MoTiGe [Pnma] (under an applied pressure of 2.5 GPa) was studied in DFT (LDA), where its density of states within about 0.4 eV of the Fermi level equals 0.562 states/eV per atom.
Within PBEsol+DMFT, MnTi3S6 [R-3] is found to have a calculated band gap of 0.00 eV.
In2GeSTe2 [P3m1] was studied in PET-MAD-S 1.6 (machine-learned potential) (remark: without LO-TO splitting), where its highest zone-center phonon equals 207 cm-1.
COTe [R3m] (uniaxially strained by +2% along [11-20]) was studied in HSE06+D3, where its volume equals 30.6 Å³/atom.
SrPb2Te3 [P-3m1] was studied in optB88-vdW, where its volume equals 36.5 Å³/atom.
Mn4N (tetramanganese nitride) [Pm-3m] (+3% biaxial strain parallel to (110)) was studied in MS1, where its magnetic moment equals 2.04 μB/atom. When unstrained Mn4N (Pm-3m) is measured, the saturation moment per atom is 0.2 μB (0 K).
Within HSE06+D3(BJ), C22H25Br2NO2S2Ge [P-1] is found to have a formation energy of -0.11 eV/atom.
TlGaF6 [R-3] was studied in G0W0+BSE, where its binding energy of the lowest direct exciton equals 1.062 eV, its energy of the lowest bright exciton equals 6.027 eV and its refractive index at 589 nm with excitons equals 1.559.